With PBEsol on HSE06 geometries, we obtain for the (As_Si + V_Si) complex in silicon (charge 0, spin 1/2, about Cs symmetry, nucleus: Si with 4 Si at 2.36 Å, 3.82 Å from the atom with the most spin) (remark: the isotropic part lacks core polarization) an A_iso(²⁹Si) of -21.0 MHz and an axial component b of the ²⁹Si hyperfine tensor (A∥ = a + 2b) of -4.39 MHz.
With HSE06 + Boltzmann transport with a constant mean free path, we obtain for GaNiZr in P-62m (r2SCAN structure) (remark: the same calculation in r2SCAN missed its lab check; so anisotropic that a polycrystal's value can lie far from the mean; numerically unsure, as it hardly conducts in one direction) a weak-field ordinary Hall coefficient at 295 K with the magnetic field along the a axis of -0.611 ×10⁻¹⁰ m³/C, a normal Hall coefficient at 295 K in a weak magnetic field parallel to c (negative for n-type conduction) of 49.3 ×10⁻¹⁰ m³/C and a directionally averaged low-field Hall coefficient R0 at T = 295 K of 16.0 ×10⁻¹⁰ m³/C.
With PBE0-D3(BJ)//ωB97X-D3(BJ), we obtain for gaseous ZnMe(nPr) (name: methyl(propyl)zinc) (remark: not checked against measurements) an IE_ad of 8.19 eV.
With DFT-r2SCAN, we obtain for the point defect W_i in AlTi2N in P63/mmc (remark: not checked against measurements; a lower, disordered structure isn't counted) a dissolution energy of W, referenced to bulk W of 3.78 eV.
Calculations on BeTa2 in I4/mcm (r2SCAN structure) with LAK + Boltzmann transport with a constant mean free path (remark: the same calculation in r2SCAN missed its lab check) yield an apparent carrier conc. n_Hall at 295 K (from magnitude of avg. RH) of 2.13 ×10²² cm⁻³ and a Hall-effect mobility at 295 K per nm of carrier mean free path of 2.24 cm²/(V s).
With HSE06 on r2SCAN geometries, we obtain for a Zn atom (bonded to 5 O; 3.56 Å from the defect) at an O vacancy holding two H (charge 0; as two H on metals; the missing O was bonded to 1 In and 3 Zn; nearest metals Zn at 2.0 Å, Zn at 2.1 Å, In at 2.4 Å, Zn at 2.6 Å and Zn at 2.6 Å) in amorphous ternary oxide containing indium and zinc in a mole ratio of 1 to 5 (remark: such values missed their lab check; a learned potential made the glass) a ⁶⁷Zn quadrupole coupling C_Q (eQV_zz/h) of 19.3 MHz.
Calculations on the Si-O hydrolysis step in acidic wet etching of SiO2 (modeled by the Si(OSiH3)3-OSiH3 cluster) with aqueous H3O⁺ (3 further explicit waters, etchant at 1 mol/L, associative path) with LC-ωPBE-D3(BJ)/SMD//B3LYP-D4 (remark: this method missed its lab check; the vibrations don't confirm a saddle; probably too high, as the hydronium must stay beside the bond) yield a Gibbs free energy of activation ΔG‡ at 25 °C for the greatest climb from the reactants or any previously reached minimum of 97.9 kJ/mol and a log10 of the Eyring rate constant per bond (s⁻¹) at 25 °C and 1 M etchant of -4.4.
Calculations on the reaction [C2H3O2]* + HfCp2Cl2 → Cl* + [C2H3O2]Hf(C5H5)2Cl (HfCp2Cl2 = dichlorobis(cyclopentadienyl)hafnium) at a full inhibitor layer of acetic acid (bound by AcOH + OH* → C2H3O2* + H2O; 3.4 per nm²) on amorphous SiO2 with 4.1×10¹⁴ OH/cm² (1.45 nm² cell, gas at 10 Pa) with transition-state theory on rev-vdW-DF2//r2SCAN+rVV10 (remark: not checked against measurements; a spectator ligand has slipped on or left its metal; from a constrained structure, not a true saddle; one patch of a glass that a learned potential made; the slab has a lower form; with estimated vibrations) yield an Arrhenius activation energy of the surface reaction starting from the adsorbed state at 250 °C of 2.19 eV, a lg(k/s⁻¹) for the reaction starting from the adsorbed state, 250 °C of -10.6, a log10(k_rev/s⁻¹) at 250 °C of 1.1 and a log10 of the fraction of impinging molecules that react at 250 °C of -21.2.
With transition-state theory on PBE0-D3(BJ), we obtain for the gas-phase reaction GaMe2Et → GaHMe2 + C2H4 (remark: not checked against measurements) a log10 of the first-order rate coefficient at the high-pressure limit, in s⁻¹, at 200 °C of -4.1, a log10 of the first-order rate coefficient at the high-pressure limit, in s⁻¹, at 300 °C of -1.2 and a log10 of the first-order rate coefficient at the high-pressure limit, in s⁻¹, at 400 °C of 0.9.
Calculations on Ni_2/ML-MoS2 (ML = monolayer) (lowest form found, unreacted with the surface) with r2SCAN+rVV10 (remark: this method missed its lab check) yield an energy released per atom when isolated adatoms aggregate into the cluster (positive if exothermic) of 0.03 eV, a single-atom removal energy, referenced to an isolated adatom on the surface of 0.06 eV, a per-atom energy with the bulk metal as zero of 1.55 eV and an average binding energy per atom of the supported cluster, free-atom reference (positive = bound) of 3.30 eV.
With r2SCAN+rVV10 with PBEsol's Born charges and ε∞, we obtain for perovskite CaTiO3 ((111) film clamped to the lattice of SrRuO3, space group Pc, pseudocubic axes a ≤ b ≤ c, single domain at 0 K and fixed strain) (remark: this method missed its lab check; the cell is polar, so this may be a frozen ferroelectric's response; r2SCAN+rVV10 overestimates undoped CaTiO3's permittivity) a smallest principal component of the static permittivity tensor of 71.1, a middle eigenvalue of the static dielectric tensor of 177 and a static dielectric constant κ along the highest-permittivity principal axis of 252.
With optB88-vdW//rev-vdW-DF2, we obtain for an adlayer of SiF on Mo(321) (1.11 nm² cell) (remark: at best metastable in rev-vdW-DF2; a forced packing, past saturation) an average formation energy per adsorbate at a coverage of 12.6 nm⁻², relative to gas-phase HF, SiH4 and H2 of -2.11 eV.
Calculations on an antiparallel HfSe2 homobilayer with an interlayer registry midway between AbC AcB and AbC BaC (sites lettered from the bottom, anions in capitals) with HSE06-D3(BJ) on r2SCAN+rVV10 geometries (remark: not checked against measurements; sensitive to the layer spacing, which this method didn't relax) yield an energy difference relative to the AbC AcB stacking configuration of 21.21 meV per unit cell.
With DFT-r2SCAN, we obtain for an In atom (bonded to 5 O; 3.28 Å from the defect) at interstitial H (charge -1; as a hydroxyl; nearest metals Ga at 2.3 Å, Ga at 2.8 Å, In at 3.3 Å, In at 3.3 Å and In at 3.6 Å) in amorphous InGaZnO4 (cooled at 270 K/ps) (remark: not checked against measurements; a learned potential made the glass; metals trap two of the electrons, and in HSE06 such forms are almost never as stable as charge +1; without the cell's charged background, about 0.2 eV higher per unit of positive charge; with the core hole its sign may differ) an initial-state In 1s core-level binding energy shift relative to the In average in the defect-free film of -0.16 eV and an initial-state In 1s core-level binding energy shift relative to the same atom in the defect-free structure of -0.07 eV.
Calculations on the reaction Si-H* + BCl3 → Si-BCl2* + HCl (ligand exchange on a hydrogen-ended surface) on H:Si0.5Ge0.5(100)-2×1 (two H per dimer, one on each atom) (1.22 nm² cell) with transition-state theory on ωB97M-V//r2SCAN+rVV10 with a CCSD(T) cluster correction (remark: not checked against measurements; one random arrangement of the alloy) yield a log10 of the surface reaction rate constant in s⁻¹, starting from the adsorbed state, at 300 °C of -2.3 and a log10 of the surface reaction rate constant in s⁻¹, starting from the adsorbed state, at 400 °C of -0.1.
With transition-state theory on r2SCAN+rVV10, we obtain for one H2 molecule in SiBCN (amorphous, 8 at% H, model formula Si28B24N54C8H10) (at one cell's bottleneck, in a ring of 4 Si, 3 B and 7 N atoms, centred 1.89 Å from the nearest atom of the undisturbed glass, closest contact H to N 1.93 Å) (remark: not checked against measurements; the glass is a bond-switching model; for the intact gas, which may also react with the glass; uncertain by an order of magnitude or more; a real film may be far more permeable) a common logarithm of that cell's permeation coefficient in mol/(m s Pa) for a dilute gas at 25 °C of -36.2, a common logarithm of that cell's permeation coefficient in mol/(m s Pa) for a dilute gas at 200 °C of -27.9 and a common logarithm of that cell's permeation coefficient in mol/(m s Pa) for a dilute gas at 400 °C of -23.6.